Computed values

a-InGaZnO4 at a low density of 5.53 g/cm³, O atom (neighbours Ga at 1.85 Å (which has 5 O), In at 2.10 Å (4 O), In at 2.11 Å (5 O); 2.75 Å from the defect) at an O vacancy holding one H (charge 0; as H on metal; the missing O was bonded to 2 In and 1 Ga; nearest metals In at 1.7 Å, In at 2.1 Å, Ga at 2.9 Å, Zn at 3.0 Å and Ga at 3.1 Å) by HSE06 on r²SCAN geometries (remark: not checked against measurements; a learned potential made the glass; it may ionize in a larger cell; this form is never the stable one in HSE06) => isotropic ¹⁷O hyperfine constant a_iso -49.4 MHz, smallest-magnitude principal value of the ¹⁷O hyperfine tensor -38.4 MHz, ¹⁷O hyperfine principal value (intermediate in magnitude) -38.6 MHz, principal ¹⁷O HFCC (largest in magnitude) -71.1 MHz
amorphous indium gallium oxide with an atomic In:Ga ratio of 3:1, O atom (neighbours Ga at 1.85 Å (which has 3 O), In at 2.23 Å (5 O), In at 2.27 Å (6 O); 3.12 Å from the defect) at an O vacancy with one H 2.6 Å away (charge 0; as H on metal; the missing O was bonded to 2 In and 1 Ga; the metals nearest to the vacant site are Ga at 1.9 Å, In at 2.3 Å, In at 2.3 Å, Ga at 3.0 Å and In at 3.4 Å) by LAK on r²SCAN geometries (remark: not checked against measurements; a learned potential made the glass; this form is never the stable one in HSE06) => isotropic ¹⁷O hyperfine constant a_iso -49.9 MHz, smallest-magnitude principal value of the ¹⁷O hyperfine tensor -35.3 MHz, ¹⁷O hyperfine principal value (intermediate in magnitude) -36.1 MHz, principal ¹⁷O HFCC (largest in magnitude) -78.4 MHz
amorphous In-Ga-Zn oxide (In:Ga:Zn = 1:1:4), O atom (neighbours Ga at 1.84 Å (which has 4 O), Ga at 1.85 Å (3 O), Zn at 1.95 Å (4 O); 2.91 Å from the defect) at an O vacancy with one H 2.5 Å away (charge 0; as H on metal; the missing O was bonded to 1 In, 1 Ga and 2 Zn; the metals nearest to the vacant site are Ga at 1.8 Å, Zn at 2.1 Å, In at 2.4 Å, Zn at 2.5 Å and Ga at 3.3 Å) by DFT (r2SCAN) (remark: not checked against measurements; a learned potential made the glass; this form is never the stable one in HSE06) => isotropic ¹⁷O hyperfine constant a_iso -27.0 MHz, smallest-magnitude principal value of the ¹⁷O hyperfine tensor -14.8 MHz, ¹⁷O hyperfine principal value (intermediate in magnitude) -15.0 MHz, principal ¹⁷O HFCC (largest in magnitude) -51.4 MHz
amorphous In-Ga-Zn oxide (In:Ga:Zn = 1:3:2), O atom (neighbours Ga at 1.85 Å (which has 4 O), Ga at 1.90 Å (3 O), In at 2.16 Å (5 O), Zn at 2.40 Å (5 O); 3.81 Å from the defect) at an O vacancy holding one H (charge 0; as H on metal; the missing O was bonded to 2 Ga and 1 Zn; nearest metals Ga at 2.0 Å, Zn at 2.0 Å, Ga at 2.1 Å, Ga at 3.4 Å and Zn at 3.9 Å) by DFT (r2SCAN) (remark: not checked against measurements; a learned potential made the glass; this form is never the stable one in HSE06) => isotropic ¹⁷O hyperfine constant a_iso -61.0 MHz, smallest-magnitude principal value of the ¹⁷O hyperfine tensor -51.1 MHz, ¹⁷O hyperfine principal value (intermediate in magnitude) -51.5 MHz, principal ¹⁷O HFCC (largest in magnitude) -80.3 MHz
amorphous gallium zinc oxide with an atomic Ga:Zn ratio of 1:5, O atom (neighbours Ga at 1.82 Å (which has 3 O), Ga at 1.86 Å (4 O), Zn at 1.96 Å (4 O); 3.21 Å from the defect) at an O vacancy holding one H (charge 0; as H on metal; the missing O was bonded to 1 Ga and 2 Zn; nearest metals Zn at 1.8 Å, Zn at 2.1 Å, Zn at 2.7 Å, Ga at 2.7 Å and Zn at 2.8 Å) by DFT (r2SCAN) (remark: not checked against measurements; a learned potential made the glass; this form is never the stable one in HSE06) => isotropic ¹⁷O hyperfine constant a_iso -54.6 MHz, smallest-magnitude principal value of the ¹⁷O hyperfine tensor -39.2 MHz, ¹⁷O hyperfine principal value (intermediate in magnitude) -39.6 MHz, principal ¹⁷O HFCC (largest in magnitude) -85.0 MHz
amorphous mixed oxide of indium, gallium and zinc in the atomic proportions 4:1:1, O atom (neighbours Zn at 1.83 Å (which has 3 O), In at 2.19 Å (6 O), In at 2.25 Å (5 O); 2.84 Å from the defect) at an O vacancy (charge +1; the missing O was bonded to 2 In, 1 Ga and 1 Zn; nearest metals Zn at 1.9 Å, Ga at 2.0 Å, In at 2.5 Å, In at 2.7 Å and Ga at 3.2 Å) by LAK on r²SCAN geometries (remark: not checked against measurements; a learned potential made the glass; the structure isn't a minimum in HSE06; this form is never the stable one in HSE06) => isotropic ¹⁷O hyperfine constant a_iso -24.3 MHz, smallest-magnitude principal value of the ¹⁷O hyperfine tensor -13.0 MHz, ¹⁷O hyperfine principal value (intermediate in magnitude) -13.9 MHz, principal ¹⁷O HFCC (largest in magnitude) -46.0 MHz
amorphous In-Ga-Zn oxide (In:Ga:Zn = 3:1:2), O atom (neighbours Ga at 1.86 Å (which has 4 O), Ga at 1.88 Å (4 O), Ga at 1.89 Å (3 O); 3.09 Å from the defect) at an O vacancy with one H 3.6 Å away (charge 0; as H on metal; the missing O was bonded to 3 In and 1 Ga; the metals nearest to the vacant site are Zn at 1.7 Å, Ga at 1.8 Å, In at 2.5 Å, Zn at 2.9 Å and Zn at 3.5 Å) by LAK on r²SCAN geometries (remark: not checked against measurements; a learned potential made the glass; this form is never the stable one in HSE06) => isotropic ¹⁷O hyperfine constant a_iso -65.9 MHz, smallest-magnitude principal value of the ¹⁷O hyperfine tensor -56.8 MHz, ¹⁷O hyperfine principal value (intermediate in magnitude) -56.9 MHz, principal ¹⁷O HFCC (largest in magnitude) -83.9 MHz
amorphous Ga-Zn oxide (Ga:Zn = 2:1), O atom (neighbours Ga at 1.87 Å (which has 3 O), Zn at 1.87 Å (4 O), Zn at 1.96 Å (4 O); 3.17 Å from the defect) at an O vacancy holding one H (charge 0; as H on metal; the missing O was bonded to 3 Ga; nearest metals Ga at 1.7 Å, Ga at 2.0 Å, Ga at 2.0 Å, Zn at 3.5 Å and Ga at 3.5 Å) by HSE06 on r²SCAN geometries (remark: not checked against measurements; a learned potential made the glass; this form is never the stable one in HSE06) => isotropic ¹⁷O hyperfine constant a_iso -69.9 MHz, smallest-magnitude principal value of the ¹⁷O hyperfine tensor -56.0 MHz, ¹⁷O hyperfine principal value (intermediate in magnitude) -56.2 MHz, principal ¹⁷O HFCC (largest in magnitude) -97.4 MHz
amorphous Ga-Zn oxide (Ga:Zn = 5:1), O atom (neighbours Ga at 1.83 Å (which has 4 O), Ga at 1.97 Å (4 O), Zn at 2.01 Å (4 O); H at 2.08 Å; 2.08 Å from the defect) at interstitial H (charge 0; as unbonded H; nearest metals Zn at 2.4 Å, Ga at 2.6 Å, Ga at 2.7 Å, Ga at 2.7 Å and Ga at 2.8 Å) by LAK on r²SCAN geometries (remark: a learned potential made the glass; this form is never the stable one in HSE06) => isotropic ¹⁷O hyperfine constant a_iso -76.0 MHz, smallest-magnitude principal value of the ¹⁷O hyperfine tensor -53.0 MHz, ¹⁷O hyperfine principal value (intermediate in magnitude) -54.0 MHz, principal ¹⁷O HFCC (largest in magnitude) -119 MHz
amorphous mixed oxide of indium, gallium and zinc in the atomic proportions 3:1:1, O atom (neighbours Ga at 1.86 Å (which has 4 O), Ga at 1.91 Å (3 O), In at 2.07 Å (5 O); 2.64 Å from the defect) at an O vacancy with one H 2.4 Å away (charge 0; as H on metal; the missing O was bonded to 3 In and 1 Ga; the metals nearest to the vacant site are Ga at 1.6 Å, In at 2.3 Å, In at 2.5 Å, In at 3.6 Å and Ga at 3.8 Å) by LAK on r²SCAN geometries (remark: not checked against measurements; a learned potential made the glass; it may ionize in a larger cell; this form is never the stable one in HSE06) => isotropic ¹⁷O hyperfine constant a_iso -132 MHz, smallest-magnitude principal value of the ¹⁷O hyperfine tensor -122 MHz, ¹⁷O hyperfine principal value (intermediate in magnitude) -122 MHz, principal ¹⁷O HFCC (largest in magnitude) -151 MHz
amorphous mixed oxide of indium, gallium and zinc in the atomic proportions 2:3:1, O atom (neighbours Zn at 1.87 Å (which has 3 O), In at 2.15 Å (5 O), In at 2.20 Å (6 O); 2.97 Å from the defect) at an O vacancy with one H 3.0 Å away (charge 0; as H on metal; the missing O was bonded to 2 Ga and 1 Zn; the metals nearest to the vacant site are Zn at 2.1 Å, In at 2.1 Å, In at 2.5 Å, Ga at 3.2 Å and Ga at 3.6 Å) by LAK on r²SCAN geometries (remark: not checked against measurements; a learned potential made the glass; this form is never the stable one in HSE06) => isotropic ¹⁷O hyperfine constant a_iso -94.0 MHz, smallest-magnitude principal value of the ¹⁷O hyperfine tensor -76.0 MHz, ¹⁷O hyperfine principal value (intermediate in magnitude) -77.0 MHz, principal ¹⁷O HFCC (largest in magnitude) -128 MHz
amorphous mixed oxide of indium, gallium and zinc in the atomic proportions 2:1:3, O atom (neighbours Ga at 1.89 Å (which has 5 O), Zn at 2.01 Å (4 O), In at 2.20 Å (5 O), In at 2.21 Å (5 O); 2.87 Å from the defect) at an O vacancy with one H 2.9 Å away (charge 0; as H on metal; the missing O was bonded to 3 In; the metals nearest to the vacant site are In at 2.1 Å, In at 2.5 Å, In at 2.6 Å, Ga at 2.7 Å and Ga at 3.1 Å) by DFT (r2SCAN) (remark: not checked against measurements; a learned potential made the glass; the structure isn't a minimum in HSE06; it may ionize in a larger cell; this form is never the stable one in HSE06) => isotropic ¹⁷O hyperfine constant a_iso -59.5 MHz, smallest-magnitude principal value of the ¹⁷O hyperfine tensor -49.1 MHz, ¹⁷O hyperfine principal value (intermediate in magnitude) -49.2 MHz, principal ¹⁷O HFCC (largest in magnitude) -80.1 MHz
amorphous indium zinc oxide with an atomic In:Zn ratio of 1:5, O atom (neighbours Zn at 1.97 Å (which has 3 O), Zn at 1.97 Å (4 O), In at 2.21 Å (6 O), Zn at 2.23 Å (5 O); 3.24 Å from the defect) at an O vacancy with one H 2.1 Å away (charge 0; as H on metal; the missing O was bonded to 4 Zn; the metals nearest to the vacant site are Zn at 1.9 Å, Zn at 2.0 Å, Zn at 2.1 Å, Zn at 2.4 Å and Zn at 2.7 Å) by LAK on r²SCAN geometries (remark: not checked against measurements; a learned potential made the glass; it may ionize in a larger cell; this form is never the stable one in HSE06) => isotropic ¹⁷O hyperfine constant a_iso -35.4 MHz, smallest-magnitude principal value of the ¹⁷O hyperfine tensor -29.1 MHz, ¹⁷O hyperfine principal value (intermediate in magnitude) -29.3 MHz, principal ¹⁷O HFCC (largest in magnitude) -47.7 MHz
amorphous In-Ga-Zn oxide (In:Ga:Zn = 1:3:6), O atom (neighbours Zn at 1.83 Å (which has 2 O), Zn at 1.91 Å (4 O), Zn at 1.96 Å (4 O); 3.29 Å from the defect) at an O vacancy holding one H (charge 0; as H on metal; the missing O was bonded to 2 Ga and 2 Zn; nearest metals Zn at 2.0 Å, Zn at 2.1 Å, Ga at 2.1 Å, Ga at 2.3 Å and Zn at 3.1 Å) by DFT (r2SCAN) (remark: not checked against measurements; a learned potential made the glass; this form is never the stable one in HSE06) => isotropic ¹⁷O hyperfine constant a_iso -26.3 MHz, smallest-magnitude principal value of the ¹⁷O hyperfine tensor -14.1 MHz, ¹⁷O hyperfine principal value (intermediate in magnitude) -14.7 MHz, principal ¹⁷O HFCC (largest in magnitude) -50.1 MHz
amorphous indium gallium oxide with an atomic In:Ga ratio of 1:2, O atom (neighbours Ga at 1.87 Å (which has 4 O), Ga at 1.92 Å (4 O), In at 2.13 Å (4 O); 4.08 Å from the defect) at an O vacancy holding one H (charge 0; as H on metal; the missing O was bonded to 4 In; nearest metals In at 2.0 Å, In at 2.3 Å, In at 2.4 Å, Ga at 3.4 Å and Ga at 3.6 Å) by HSE06 on r²SCAN geometries (remark: not checked against measurements; a learned potential made the glass; it may ionize in a larger cell; this form is never the stable one in HSE06) => isotropic ¹⁷O hyperfine constant a_iso -167 MHz, smallest-magnitude principal value of the ¹⁷O hyperfine tensor -161 MHz, ¹⁷O hyperfine principal value (intermediate in magnitude) -162 MHz, principal ¹⁷O HFCC (largest in magnitude) -179 MHz
amorphous indium gallium oxide with an atomic In:Ga ratio of 1:5, O atom (neighbours Ga at 1.85 Å (which has 4 O), Ga at 1.89 Å (4 O), Ga at 1.94 Å (3 O); 3.32 Å from the defect) at an O vacancy with one H 2.1 Å away (charge 0; as H on metal; the missing O was bonded to 3 Ga; the metals nearest to the vacant site are Ga at 1.7 Å, Ga at 2.2 Å, Ga at 2.4 Å, Ga at 3.2 Å and Ga at 3.4 Å) by LAK on r²SCAN geometries (remark: not checked against measurements; a learned potential made the glass; this form is never the stable one in HSE06) => isotropic ¹⁷O hyperfine constant a_iso -89.0 MHz, smallest-magnitude principal value of the ¹⁷O hyperfine tensor -78.0 MHz, ¹⁷O hyperfine principal value (intermediate in magnitude) -79.0 MHz, principal ¹⁷O HFCC (largest in magnitude) -110 MHz